Simulation summary

Calculations on monoclinic Ba2SiS4 [#11] (on the lattice of Sr2SiS4) with DFT-HSE06 (remark: without LO-TO splitting) yield a highest zone-center phonon frequency of 562 cm⁻¹.
With PBEsol+SOC, we obtain for rhombohedral WAl5 [#155] (+3.6% uniaxial strain along [1-100]) a density of states within about 0.2 eV of the Fermi level of 0.255 states/eV per atom.
Calculations on orthorhombic WMoCo2 [#65] (on the lattice of TaMoCo2) with LAK yield a density of states within about 0.2 eV of the Fermi level of 0.645 states/eV per atom, a mean Fermi velocity of 4.531 10⁵ m/s, a spin polarisation near the Fermi level of -9.44 % and a largest spin moment on one atom of 1.862 μB.
Calculations on monoclinic NbAs2 [#12] (-3% biaxial strain in the (100) plane) with DFT-PBEsol yield an energy relative to the unstrained cell of 27.92 meV/atom and a mean in-plane stress, positive in tension of -8.838 GPa.
With DFT-PBEsol, we obtain for MoAlB4 [P6/mmm] an elastic constant C33 of 435.9 GPa, an elastic constant C44 of 77.66 GPa, a Poisson's ratio (Hill average) of 0.251, a longitudinal speed of sound in a polycrystal of 8.947 km/s, a transverse speed of sound in a polycrystal of 5.158 km/s and an elastic Debye temperature of 834.4 K.
Calculations on Mg2ZnSn3O6 [Fmm2] with MACE-MPA-0 (machine-learned potential) yield a shear modulus (Hill average) of 24.29 GPa, a Young's modulus (Hill average) of 65.91 GPa, a highest zone-centre vibration of the computed cell of 527.9 cm⁻¹, an energy of mixing from MgSnO2 and ZnSnO2 in the I4mm structure of 4.666 meV/atom, a Poisson's ratio (Hill average) of 0.357 and a longitudinal speed of sound in a polycrystal of 4.882 km/s.
Calculations on tetragonal Pd2Ni [#139] (+3% uniaxial strain along [001]) with vdW-DF-C09 yield a net magnetic moment of 0.46 μB per atom.
Calculations on orthorhombic Ta3NbW2Mo2 [#25] with DFT-PBEsol yield a formation energy of -0.13 eV per atom.
With DFT-PBEsol, we obtain for NbRuB [P-62m] a formation energy of -0.57 eV per atom.
Calculations on tetragonal MnCoZn4 [#123] with DFT-HSE06 (remark: doubtful) yield a formation energy of -0.02 eV per atom.
Calculations on orthorhombic HfTi2Cr [#71] with DFT-r2SCAN yield a formation energy of 0.11 eV per atom.
With DFT (LDA), we obtain for rock-salt TiN [Fm-3m] (+2.4% shear strain between [001] and [110]) a theoretical band gap of 0.00 eV. Measurements on unstrained TiN (rock-salt (B1), Fm-3m) find a band gap of 0 eV (a metal, no gap).